| Compound | Method | Remark | Silicon-carbon distance in the activated complex (bond being broken) [Å] | net Bader charge of the adsorbate at the transition state [e] | Zero-point energy correction to the forward activation energy [eV] |
|---|---|---|---|---|---|
| the reaction cyclo[CH(SiI)CHCHCHCH]* → (Cp)* + SiI* on Si-terminated HfSi(210) (axes b < c < a) | rev-vdW-DF2 | the saddle has no imaginary mode on a rigid slab | 2.09 | -0.80 | -0.02 |